Within ωB97M-V//ωB97X-D3(BJ), the product complex for the gas-phase ligand-exchange reaction SiH2I2 + Al(C2H5)3 → SiHI2CH2CH3 + AlH(C2H5)2 (calculated as a singlet) (remark: not checked against measurements) is found to have an enthalpy at 298 K relative to the separated reactants of -64.6 kJ/mol. the gas-phase dissociative electron attachment e⁻ + TaF4(SMe) → TaF4 + SMe⁻ was studied in r²SCAN-D4//ωB97X-D3(BJ) (remark: not checked against measurements), where its thermochemical threshold energy at 0 K equals 1.60 eV. Within HSE06, the Al_{Si} defect in alpha-Si3N4 (P31c, No. 159) (substitutional on Wyckoff letter c (multiplicity 6), nitrogen coordination number 4, mean neighbour distance 1.73 Å) is found to have a distance from the Al atom to its nearest neighbour, N (charge 0) of 1.79 Å and a displacement of the Al atom from the lattice site (charge 0) of 0.07 Å. gaseous RuI(CO) (name: carbonyliodoruthenium) was studied in ωB97M-V//ωB97X-D3(BJ) (remark: a ground state's spin is unsure), where its ground-state spin multiplicity equals 4. Within PBEsol + non-self-consistent spin-orbit coupling on rescaled r²SCAN geometries, an unsupported 2.38-nm-thick nanosheet with (111) faces, made of Au (Fm-3m, No. 225) (10 ML, T = 300 K, I ∥ [1-21]) (remark: not checked against measurements) is found to have a ballistic conductance per width (Fermi level shifted by -0.2 eV) of 25.5 G₀/nm, a ballistic conductance per width (Fermi level shifted by -0.1 eV) of 25.7 G₀/nm, a ballistic conductance per width (Fermi level shifted by +0.1 eV) of 26.3 G₀/nm and a ballistic conductance per width (Fermi level shifted by +0.2 eV) of 26.7 G₀/nm. Within rev-vdW-DF2//r²SCAN+rVV10, H2O on (2×1) Si0.5Ge0.5(100) with the dimer dangling bonds saturated by chlorine, one Cl per dimer atom (adsorbed without dissociation, 0.82/nm²) (remark: not checked against measurements; one random arrangement of the alloy) is found to have an adsorption energy (negative if bound) of -0.45 eV. The reaction W(CO)5* → W(CO)4* + CO* (further dissociation; following W(CO)6 → W(CO)5* + CO*; the grafted W is bonded to four Ru of the surface) on clean Ru(0001) (1.01 nm² surface cell) was studied in r²SCAN+rVV10 (remark: not checked against measurements; the initial surface has a lower form), where its reaction energy equals -0.33 eV. the reactant complex of the gas-phase abstraction Al(CH3CH(CH3)O)(CH3)2 + OH → Al(CH3CH(CH3)O)(CH2)(CH3) + H2O (doublet) was studied in ωB97X-D3(BJ), where its C-H distance (bond that the reaction breaks) equals 1.09 Å, its C-H Mayer bond order (bond that the reaction breaks) equals 0.95, its O-H distance (bond that the reaction forms) equals 3.01 Å and its O-H Mayer bond order (bond that the reaction forms) equals 0.00. The reaction Si-O + HF → Si-F + H-O of one molecule with one Si-O bond in phosphosilicate glass with one P to eight Si (modelled as Si32P4O74) (at one 1.6 Å bond picked as typical, with the attacked Si bonded to 4 O, and the leaving O to 2 Si at an angle of 156° to the bond) was studied in rev-vdW-DF2 on r²SCAN+rVV10 geometries (remark: barely checked against measurements; the glass is a bond-switching model; probably about 0.2 eV too low, to judge by coupled cluster on molecules), where its transition-state energy (relative to the free gas and the empty glass) equals 1.15 eV and its activation barrier (from the molecule's lowest state beside the bond) equals 1.59 eV. Within r²SCAN+rVV10, initially bare Al(100), after adsorbing 12.6 O per nm² (1.27 nm² cell) (remark: a rebuilt layer, which a real surface needn't reach; this method missed its lab check on level shifts) is found to have a work function of 3.89 eV and a change in work function from the unmodified surface of -0.53 eV. GaN (wurtzite), Zn content 12.5% and Zr content 12.5% of cation sites (cell and ions relaxed to zero stress, one Ga36Zn6Zr6N48 SQS cell, single ferroelectric domain) was studied in PBEsol (remark: not checked against measurements), where its piezoelectric constant e33 equals 1.70 C/m², its piezoelectric constant e31 equals -0.61 C/m², its piezoelectric constant e15 equals -0.27 C/m² and its piezoelectric constant e31,f of a clamped film equals -1.32 C/m². The reaction [CHO2]* + HfCl4 → Cl* + [CHO2]HfCl3* at a full inhibitor layer of HCOOH (bound by HCOOH + OH* → CHO2* + H2O; 6.7 per nm²), less one molecule per cell, on amorphous HfO2 surface with an OH density of 6.7 nm⁻² (1.19 nm² supercell) was studied in rev-vdW-DF2//r²SCAN+rVV10 (remark: not checked against measurements; in the adsorbed product the ligand only bridges to the surface; one patch of a glass that a learned potential made; other bonds change too), where its reaction energy (from the separated reactants to the adsorbed products) equals -1.09 eV. Within ωB97M-V//ωB97X-D3(BJ), gaseous Ru(OMe) (name: methoxoruthenium) is found to have a ground-state spin multiplicity of 4. Within r²SCAN ΔSCF on r²SCAN+rVV10 geometries, a surface O atom (bonded to Ga, and to Ti of the adsorbate; 0.5 Å below the adsorbate-free surface's top heavy atom) beside the adsorbed product of the step O-H* + TiCl4 → O-TiCl3* + HCl on OH-terminated amorphous InGaZnO4 (6.9 OH nm⁻²) (areal coverage of 0.86 per square nanometer) (remark: its lab check passed, but had no case like this; one small patch, and a learned potential made the glass; the surface is metastable, as it has a lower form; the product may have lower forms) is found to have a core-level O 1s binding energy (from the vacuum level of the adsorbate-free surface, calibrated to one measured line) of 535.84 eV, a core-level O 1s binding-energy shift (relative to the substrate's own line) of 1.30 eV, an initial-state part of the O 1s shift (relative to the substrate's own line) of 1.07 eV and a final-state (screening) part of the O 1s shift (relative to the substrate's own line) of 0.23 eV. Within r²SCAN with half a core hole, an O atom (of a hydroxyl; neighbours Zn at 2.03 Å (which has 4 O), In at 2.14 Å (6 O), In at 2.44 Å (6 O); H at 0.973 Å; 0.97 Å from the defect) at interstitial H (charge +1; as a hydroxyl; nearest metals Zn at 2.4 Å, In at 2.6 Å, In at 2.6 Å, Ga at 2.9 Å and Ga at 3.0 Å) in amorphous oxide with a metal composition of In:Ga:Zn = 1:2:1 (broadened by 1 eV, energy scale aligned to the experimental peak of ZnO) (remark: not checked against measurements; a learned potential made the glass) is found to have a peak cross-section of the O K-edge absorption (1st of 3 peaks) of 1.11 Mb, a peak cross-section of the O K-edge absorption (2nd of 3 peaks) of 1.02 Mb and a peak cross-section of the O K-edge absorption (3rd of 3 peaks) of 0.94 Mb. Within RPBE on rescaled r²SCAN geometries, an unsupported nanowire of diameter 0.6 nm with its axis along [110], made of TaAs (I41md, No. 109) (wire stoichiometry Ta4As4, 8 atoms in the 1D unit cell, temperature 300 K, axial current flow) (remark: not checked against measurements; partly reconstructed from the ideal cut) is found to have a ballistic conductance of 3.00 G₀, a ballistic conductance per cross-sectional area of 0.798 ×10¹⁵ S/m², a ratio to the bulk's ballistic conductance per area of 18.3 and a ratio to the bulk's conductivity (at the same constant relaxation time) of 31.7. AlN, layered hexagonal, buckling suppressed by constraint, B dopant on 20.8% of cation sites (fully relaxed, single Al38B10N48 SQS) was studied in r2SCAN (remark: not checked against measurements), where its energy relative to the wurtzite phase equals 319.8 meV per formula unit. ZrIr (Cmcm, No. 63) was studied in TASK (remark: not checked against measurements), where its ballistic conductance per area (across the (001) plane) equals 0.360 ×10¹⁵ S/m², its ballistic conductance per area (across the (100) plane) equals 0.617 ×10¹⁵ S/m², its ballistic conductance per area (across the (010) plane) equals 0.207 ×10¹⁵ S/m², its ballistic conductance per area (across the (110) plane) equals 0.610 ×10¹⁵ S/m², its ballistic conductance per area (across the (101) plane) equals 0.558 ×10¹⁵ S/m² and its ballistic conductance per area (across the (011) plane) equals 0.354 ×10¹⁵ S/m². the reaction MoF6(g) + 7 SiH3Cl(g) → MoSi2(s) + 3/2 SiF4(g) + 7/2 SiCl2(g) + 21/2 H2(g) was studied in optB88-vdW//rev-vdW-DF2 (remark: this method missed its lab check, putting depositions too far uphill), where its electronic reaction energy equals -2.91 eV, its reaction free energy with each gas at 1 bar (200 °C) equals -7.43 eV, its reaction free energy with each gas at 1 bar (300 °C) equals -8.26 eV and its reaction free energy with each gas at 1 bar (400 °C) equals -9.11 eV. H bound to the Ti vacancy in RuTi (Pm-3m, No. 221) (H with 2 Ru and 2 Ti neighbors, including Ti vacancy formation, chemical potentials from gaseous H2 for H and the pure element for Ti) was studied in r²SCAN+rVV10 on rescaled r²SCAN geometries (remark: not checked against measurements), where its solution energy (without zero-point energy) equals 3.54 eV. the gas-phase reaction Al(CH3CH(CH3)O)(CH3)2 + cyclo[NHSiH2NHSiH2] → Al(cyclo[NSiH2NHSiH2])(CH3)2 + CH3CH(CH3)OH (second reactant: a molecular model of a silazane ring of two Si; surface modeled: silicon nitride) was studied in ωB97X-D3(BJ), where its Al-O distance (reacting bond in the first reactant) equals 1.70 Å, its Al-O Mayer bond order (reacting bond in the first reactant) equals 1.14 and its Hirshfeld charge on the Al in the first reactant equals 0.61 e. the asymmetric 45.0° grain boundary (4 -4 1)/(-1 -14 10) (Σ99) in bcc Mo was studied in r2SCAN, where its excess volume per area equals 0.25 Å and its shortest Mo-Mo distance equals 2.40 Å. Within r²SCAN-D4/SMD//B3LYP-D4, the reaction in water of the HF2⁻ anion with the silicon nitride model compound Si(NHSiH3)2F-NHSiH3 to break the Si–N bond (3 additional explicit water molecules, 1 M etchant, associative mechanism) (remark: this method missed its lab check) is found to have a Gibbs energy of the product complex relative to the separated reactants (25 °C) of -47.6 kJ/mol. Within TASK, NbRh (P2/m) (remark: not checked against measurements; the lattice has imaginary phonons at 295 K in one or more functionals) is found to have a product ρλ of resistivity and mean free path (constant mean free path, xx, along a) of 6.60 ×10⁻¹⁶ Ω m², a product ρλ of resistivity and mean free path (constant mean free path, yy, along b) of 6.53 ×10⁻¹⁶ Ω m², a product ρλ of resistivity and mean free path (constant mean free path, zz) of 12.1 ×10⁻¹⁶ Ω m², a product ρλ of resistivity and mean free path (constant mean free path, xz) of -0.149 ×10⁻¹⁶ Ω m² and a product ρλ of resistivity and mean free path (constant mean free path, averaged over directions) of 7.75 ×10⁻¹⁶ Ω m². Within ωB97M-V//PBE0-D3(BJ), gaseous NiCl2(thf) (thf: tetrahydrofuran) is found to have a ground-state spin multiplicity of 3. Within ωB97M-V//ωB97X-D3(BJ), gaseous SiH2(OMe2) (name: (dimethyl ether)dihydridosilicon) is found to have a change in the cation's energy on relaxing from the neutral's geometry of -0.76 eV. the gas-phase dissociation TaFCl3⁻ → TaFCl2⁻ + Cl was studied in ωB97M-V//ωB97X-D3(BJ) (remark: not checked against measurements; spin-contaminated), where its dissociation energy at 0 K equals 5.05 eV. atomic N adsorbed on fluorinated monoclinic ZrO2(-111), with 18.0 F per nm² (surface concentration 0.75E14 cm-2) was studied in ωB97M-V//r²SCAN+rVV10 (remark: not checked against measurements; distant slab atoms move, so it may depend on the cell's size; the surface is metastable, as it has a lower form; a bond of the surface opens), where its adsorption energy (negative if bound) equals -0.53 eV and its adsorption energy (against half a free N2 molecule) equals 4.47 eV. an isolated Mo adatom on Ta(110) whose top layer contains W at a fraction of 1/4 was studied in r²SCAN+rVV10 (remark: the added element's arrangement is assumed), where its distance to the nearest W atom (at its lowest site) equals 2.40 Å, its height above the clean surface's outermost atom (at its lowest site) equals 1.66 Å, its Bader charge (at its lowest site) equals -0.41 e and its magnitude of its Hirshfeld spin moment (at its lowest site) equals 0.00 μB. Within ωB97M-V/SMD//B3LYP-D4, Sc-O bond breaking by OH⁻(aq) in Sc2O3 modeled as a Sc(OH)F(H2O)-OSc(OH)2(H2O) cluster (with 3 extra water molecules treated explicitly, 1 mol L⁻¹ etchant, via hydrolysis) (remark: this method missed its lab check; the metal has fewer neighbors than in many solids, so may react far more easily than its film; the metal may hold too few waters; ωB97M-V's barriers on metals are below measured ones; forms with a further bridge, which can be much lower, were left out) is found to have a gas-phase electronic part of the Gibbs energy barrier at 25 °C of 12.0 kJ/mol, a continuum solvation part of the Gibbs energy barrier at 25 °C of 29.7 kJ/mol, a zero-point part of the Gibbs energy barrier at 25 °C of 1.8 kJ/mol, a thermal enthalpy part of the Gibbs energy barrier at 25 °C of -3.8 kJ/mol and an entropic (-TΔS) part of the Gibbs energy barrier at 25 °C of 7.1 kJ/mol. Within PBEsol ΔSCF on r²SCAN geometries, the C_{O} defect in hexagonal La2O3 (charge -2, on the O site with 6 La at 2.73 Å, atom: C with 6 La at 2.67 to 2.69 Å and 6 O at 3.24 to 3.25 Å, part of the defect) (remark: such values missed their lab check) is found to have a core-level C 1s binding-energy shift (relative to C on La's site at charge +1) of -9.26 eV. Within r²SCAN+rVV10//rev-vdW-DF2, the sublimation 1/2 Ga2(C8H14BO)2(tBu)4(s) → GaBC16H32O(g) (C8H14BO has SMILES [O-]B1C2CCCC1CCC2) (molecular crystal, space group P1, 1 formula unit per primitive cell) (remark: the same calculation in rev-vdW-DF2 missed its lab check on differences between like compounds) is found to have a static sublimation energy (no vibrations) of 185.8 kJ/mol and a sublimation enthalpy at 298 K (estimated as the static energy minus 2RT) of 180.9 kJ/mol.